First-principles data

[r2SCAN molecular dynamics] reconstructed adsorbate-free β-Si3N4(0001), one impact of a neutral 25 eV Ar atom, perpendicular incidence, impact site 0.1 Å from the centre of the largest hollow among the top atoms, path missing N (1.7 Å below the top) by 0.24 Å and Si (1.9 Å below the top) by 1.54 Å, slab temperature 0 K (remark: one trajectory, not a mean): kinetic energy of the atoms that stay (at the run's end, after 272 fs) = 3.03 eV, gain in potential energy (at the run's end, after 272 fs) = 4.31 eV, energy carried off by the damping that stands for the surrounding solid (at the run's end, after 272 fs) = 14.11 eV
[HSE06 ΔSCF on r2SCAN+rVV10 geometries] pristine GaN(10-10), C atom (in C4H10AlO; bonded to 3 H and Al) of reacted AlMe2(OiPr) (split into C4H10AlO (on Ga and N) and CH3 (on Ga)), θ = 1.01 nm⁻² (remark: not checked against measurements; other products may be lower): core-level C 1s binding-energy shift (relative to C bonded to 3 H and Al in gaseous AlMe2(OiPr)) = -0.85 eV
[r2SCAN+rVV10 with HSE06 band edges] rhombohedral Sb2Te3 [R-3m], Co on Sb's site (remark: a charge may not be stable; a further charge may be stable; this method missed its lab check): lowest stable charge = -2 e
[rev-vdW-DF2//r2SCAN+rVV10] clean (001) facet of β-Mo2N, etch step *Mo + *NH2 + HF(g) → *Mo-F + NH3(g) (HF turning NH2 into NH3; once the site has reacted with 2 HF), in-plane supercell area: 1.44 nm2 (remark: not checked against measurements; a better way to the gas may need less; its electronic state is in doubt; r2SCAN+rVV10's magnetism here may be an artefact; the surface is metastable, as it has a lower form): desorption energy of the gaseous product = 1.79 eV
[CCSD(T) with measured sublimation enthalpies and rev-vdW-DF2's formation energy of the solid] the reaction 2 AlH3(N(CH3)3)(g) + NiCp(NO)(g) → NiAl(s) + AlCp(g) + 2 N(CH3)3(g) + 1/2 H2(g) + NH3(g) + H2O(g): reaction enthalpy at 298 K = -3.47 eV
[r2SCAN+rVV10] (11-20) surface of α-AlF3, ligand transfer F* + Hhfac → hfac* + HF, which hands hfac to a top Al atom (originally bonded to 5 F), in-plane supercell area: 1.39 nm2 (remark: this method missed its lab check on barriers): activation barrier (from the adsorbed state) = 1.34 eV, transition-state energy (relative to the separated reactants) = -0.55 eV, reverse barrier (from the adsorbed products) = 0.40 eV
[ωB97M-V/SMD//B3LYP-D4 with no outer waters] aqueous [Ir(C6H5N3)(OH)(H2O)4]²⁺, octahedral, singlet, ligand bound by 1 ring N, protonated at ring N; ligand, in any protonation state: benzotriazole: intrinsic atomic orbital charge on Ir = 1.33 e, intrinsic atomic orbital charge on the benzotriazole ligand = 0.32 e, mean intrinsic atomic orbital charge per water ligand = 0.22 e, intrinsic atomic orbital charge on the hydroxide ligand = -0.54 e, intrinsic atomic orbital charge on the most positive H = 0.452 e
[r2SCAN] a-Ga-Zn-O (cation ratio Ga:Zn = 1:1), O atom (bonded to 2 Ga and 1 Zn at 1.84 to 1.96 Å), no defects, quench #3 (remark: such values missed their lab check; a learned potential made the glass): quadrupole coupling C_Q of ¹⁷O = 4.95 MHz, field-gradient asymmetry η = 0.48
[HSE06] diamond cubic Si [Fd-3m], S on Si's site next to Sb on Si's site, charge 0, spin 1/2, about C3v symmetry, nucleus: Si with 4 Si at 2.36 to 2.37 Å, 5.87 Å from the atom with the most spin, mean of 6 alike (remark: the cell is far too small for this state): net spin on the atom (in its Voronoi cell) = 0.008 electrons, net s spin on the atom (in its PAW sphere) = 0.002 electrons, net p spin on the atom (in its PAW sphere) = 0.001 electrons
[rev-vdW-DF2] hydroxylated monoclinic HfO2(-111), with 2.3 terminal OH and 2.3 bridging OH per nm², band of the bend of OH bonded to two Hf (the highest in wavenumber of 3 such; one mode per cell) at the reacting site after the step O-H* + Si2Cl6 → O-Si(SiCl3)Cl2* + HCl (SiCl3 = trichlorosilyl), 1.3 nm² cell (remark: not checked against measurements; the product may have lower forms): infrared intensity (per cell, field normal to the surface) = 2.5 km/mol
[r2SCAN] ScAl [Pm-3m, no. 221], Au diffusing by the vacancy mechanism, substitutional on the Al site, paired with V_Al: Bader charge of Au (at the transition state) = -2.14 e, magnetic moment of Au (at the transition state) = 0 μB, relaxation volume (at the transition state) = 10.0 Å³, shortest Au-Sc distance (at the transition state) = 2.84 Å, shortest Au-Al distance (at the transition state) = 3.09 Å
[optB88-vdW//rev-vdW-DF2] surface reaction IrCl(CO)3(ads) → IrCl(CO)2(ads) + CO(ads) on CH3-covered Ir(111) (5.8 CH3 per nm²), periodic surface cell of 1.03 square nanometres (remark: the same calculation in rev-vdW-DF2 missed its lab check on clean surfaces' barriers; an adsorbed state may be short-lived; the saddle has no imaginary mode on a rigid slab; the layer rearranges into a higher form than its reference, and a lower one may exist): activation barrier from the adsorbed reactant = 0.34 eV
[DD-r2SCAN] monoclinic zirconium(IV) oxide, (Al_Zr + Ge_Zr) complex, lowest-energy configuration for each charge state (remark: not checked against measurements): relaxation volume (charge -3, Fermi level at the valence band top) = 11.0 Å³, relaxation volume (charge -3, Fermi level at the conduction band bottom) = 10.0 Å³, slope of the formation energy with tensile biaxial strain in the (001) plane (charge -3, Fermi level at the valence band top) = -45 meV/%, slope of the formation energy with tensile strain under uniaxial stress along [100] (charge -3, Fermi level at the valence band top) = -208 meV/%
[r2SCAN] a-Ga-Zn-O (cation ratio Ga:Zn = 5:1), O atom (bonded to 2 Ga and 1 Zn; 2.65 Å from the defect) at an O vacancy holding two H (charge +2; as one H on metal and a hydroxyl; the missing O was bonded to 2 Ga and 1 Zn; nearest metals Ga at 1.8 Å, Ga at 2.1 Å, Zn at 2.5 Å, Ga at 2.9 Å and Ga at 3.1 Å) (remark: not checked against measurements; a learned potential made the glass; without the cell's charged background, about 0.2 eV higher per unit of positive charge; with the core hole its sign may differ): initial-state O 1s binding-energy shift (relative to its element's mean in the defect-free film) = 0.00 eV, initial-state O 1s binding-energy shift (relative to the same atom without the defect) = 0.16 eV
[binary-encounter-Bethe (BEB) theory on Hartree-Fock orbitals with an ωB97M-V threshold] gaseous MoCp(CO)2, name: dicarbonyl(cyclopentadienyl)molybdenum (remark: not checked against measurements; its ionization threshold is unsure): total electron-impact ionization cross section at 8 eV = 0.134 Å², total electron-impact ionization cross section at 10 eV = 0.968 Å²
[LAK on r2SCAN geometries] amorphous InGaZnO_x (In/Ga/Zn molar ratio 1/1/2), Ga atom (with a share of the trapped electrons; neighbours O at 1.85, 1.90 and 1.92 Å; nearest metal Zn at 2.57 Å; 1.43 Å from the defect) at an O vacancy (charge 0; the missing O was bonded to 1 Ga and 3 Zn; nearest metals Ga at 1.4 Å, Zn at 1.7 Å, Zn at 1.7 Å, Zn at 2.3 Å and Zn at 3.3 Å) (remark: such values missed their lab check; a learned potential made the glass): quadrupole coupling C_Q of ⁷¹Ga = -16.1 MHz, field-gradient asymmetry η = 0.52
[LAK on r2SCAN geometries] amorphous InGaZnO_x (In/Ga/Zn molar ratio 2/1/1), O atom (bonded to 3 In and 1 Zn; 3.81 Å from the defect) at interstitial H (charge -1; as a hydroxyl; nearest metals Ga at 2.2 Å, Zn at 2.3 Å, In at 2.4 Å, In at 3.0 Å and In at 3.0 Å) (remark: such values missed their lab check; a learned potential made the glass; it may ionize in a larger cell; metals trap two of the electrons, and in HSE06 such forms are almost never as stable as charge +1): quadrupole coupling C_Q of ¹⁷O = -3.23 MHz
[r2SCAN] α-quartz silicon(IV) oxide, (Al_Si + C_Si) complex, spin magnetic moments of 2 and 1 μB in charge states +1 and 0, respectively (remark: such values missed their lab check): effective phonon energy (charge +1, along the +1/0 configuration coordinate) = 30 meV, relaxation energy (charge 0, from the geometry of charge +1) = 0.64 eV, Huang Rhys factor (charge 0, from the geometry of charge +1) = 11, effective phonon energy (charge 0, along the +1/0 configuration coordinate) = 38 meV, emission width at 0 K (electron capture at charge +1) = 0.55 eV
[HSE06 on r2SCAN geometries] amorphous InGaZnO_x (In/Ga/Zn molar ratio 2/3/1), In atom (bonded to 7 O; to 6 O without the defect; 4.00 Å from the defect) at interstitial H (charge -1; as H on metal; nearest metals Ga at 1.9 Å, In at 1.9 Å, Ga at 3.0 Å, Ga at 3.2 Å and Ga at 3.3 Å) (remark: such values missed their lab check, which had only other elements; a learned potential made the glass; usually not the lowest form at this charge): quadrupole coupling C_Q of ¹¹⁵In = -154 MHz
[r2SCAN] interstitial Ge atom in a-SiC:H with 42% H, EF halfway between the valence and conduction band edges (remark: not checked against measurements; the glass is a bond-switching model; no lower charge was tried): most stable charge state = 0.00 e
[optB88-vdW//rev-vdW-DF2] decomposition of surface-bound CH3CNH to surface-bound CH2CNH and hydrogen adatom on Pt(111) (remark: the same calculation in rev-vdW-DF2 missed its lab check): activation barrier from the adsorbed reactant = 1.42 eV
[PBEsol ΔSCF on r2SCAN+rVV10 geometries] bare Ta(110) slab, Cl atom (in Cl3Ta; bonded to Ta) of reacted TaCl5 (split into Cl3Ta (on Ta) and 2 × Cl (on Ta)), θ = 0.81 nm⁻² (remark: its lab check passed, but had no case like this; other products may be lower): core-level Cl 2p3/2 binding energy (from the Fermi level, calibrated to one measured line) = 198.66 eV
[r2SCAN+rVV10] clean 2×1-reconstructed Si(001) with two top layers of Ge, neutral Pb atom on Si's site, 2.36 nm² simulation cell (remark: this method missed its lab check): segregation energy from the ninth atomic layer to the third atomic layer (between the dimer rows) (negative if favourable) = -0.40 eV, segregation energy from the ninth atomic layer to the fourth atomic layer (between the dimer rows) (negative if favourable) = -0.23 eV, segregation energy from the ninth atomic layer to the fourth atomic layer (under a dimer row) (negative if favourable) = -0.02 eV, segregation energy from the ninth atomic layer to the sixth atomic layer (negative if favourable) = -0.04 eV
[r2SCAN on HSE06 geometries] 4H-carborundum [P6_3mc, no. 186], point defect Os_Si, 4H polytype, charge +2, spin 1, on the quasi-cubic site of Si, about C3v symmetry, nucleus: C with 4 Si at 1.88 to 1.89 Å, 4.8 Å from the atom with the most spin, mean of 3 alike (remark: in a test radical the isotropic part was over 25% off the all-electron value): isotropic ¹³C hyperfine coupling a = 1.83 MHz, axial ¹³C hyperfine coupling b (A∥ = a + 2b) = 0.68 MHz
[RPBE//rev-vdW-DF2] reaction Rh(C2H4)2(Cp)* → Rh(cyclo[CCHCHCHCH])(C2H4)2* + H* on Rh(211) precovered with 11.2 H per nm², periodic surface cell of 1.78 square nanometres (remark: an adsorbate's ring lies on the surface, and has nearly left its metal; an adsorbed state may be short-lived; the reactant is unbound in this method, so this means little): activation barrier from the adsorbed reactant = 0.85 eV
[HSE06] V_O–F complex near the a-ZrO2/a-Al2O3 interface, 0.1 Å into the a-Al2O3 from interface 1 (remark: one site in one model; one charge is only metastable; the glass itself may hold the carrier; this method missed its lab check): transition level above valence band of amorphous ZrO2 (0/-1) = 5.14 eV
[r2SCAN-D4//PBE0-D3(BJ)] gaseous RhCl(PF3)2, 10 Pa in 100 Pa of N2 (remark: not checked against measurements): log10 of the equilibrium fraction of formula units that are monomers (100 °C) = -9.4, log10 of the equilibrium fraction of formula units that are monomers (200 °C) = -5.8, log10 of the equilibrium fraction of formula units that are monomers (300 °C) = -3.5, log10 of the equilibrium fraction of formula units that are monomers (400 °C) = -1.9
[RPBE on r2SCAN geometries] ZrSi2 [Cmcm], Au migration by the vacancy mechanism, on Zr's site, paired with a vacancy of Zr, axes c < a < b (remark: the same calculation in r2SCAN missed its lab check): activation energy of diffusion at a fixed vacancy concentration = 3.31 eV
[r2SCAN+rVV10] bilayer of GaSe-type GaInS2 (S-Ga-In-S from the bottom) on GaSe in AbbA CaaC stacking, sites labeled bottom to top, uppercase for anions and lowercase for cations, strained to the same lattice parameter (remark: not checked against measurements): valence band maximum relative to the vacuum above (at 0.14 of the way from Γ to K) = -6.288 eV, share of the valence band maximum on layer 1 from the bottom = 70 %, share of the valence band maximum on layer 2 from the bottom = 30 %, conduction band minimum relative to the vacuum above (at Γ) = -4.480 eV, share of the conduction band minimum on layer 1 from the bottom = 10 %, share of the conduction band minimum on layer 2 from the bottom = 90 %
[r2SCAN] cassiterite (tin(IV) oxide), migration of the Hf interstitial, path: the lowest for long-range travel along one line, charge +4 (remark: not checked against measurements): migration barrier = 1.18 eV, migration volume (positive if pressure raises the barrier) = 2.0 Å³, slope of the migration barrier with tensile biaxial strain in the (001) plane = -148 meV/%, slope of the migration barrier with tensile strain under uniaxial stress along [100] = -30 meV/%
[r2SCAN+rVV10//rev-vdW-DF2] reaction Ru(dmpd)2* → Ru(dmpd)* + dmpd* on Ru(0001) precovered with 5.0 O per nm², 1.59 nm² cell, dmpd: 2,4-dimethylpentadienyl (remark: the same calculation in rev-vdW-DF2 missed its lab check on clean surfaces' barriers; any barrier to entering the layer is left out; DFT didn't follow the whole path): energy of the transition state relative to the gas-phase reactant = -1.15 eV
[PBEsol] Zr [P63/mmc], Au on Zr's site at the prismatic ⟨a⟩ edge dislocation, Burgers vector 1/3⟨11-20⟩, line along [0001], glide plane (1-100), one defect per 10.2 Å of line: distance from Au to its nearest atom (in the bulk) = 3.10 Å, Löwdin charge of Au (in the bulk) = 0.52 e